DFT results

zinc-blende Si₀.₅Ge₀.₅, (110) face, H-passivated thin film, t = 3.9 Å | PBE (remark: doubtful: it includes the strain energy of another functional's geometry) | surface energy relative to the bulk and H2 molecules: 0.221 J/m²
3C-CSi, (110) face, H-passivated thin film, t = 4.7 Å | LDA (remark: doubtful: it includes the strain energy of another functional's geometry) | surface energy relative to the bulk and H2 molecules: -0.190 J/m²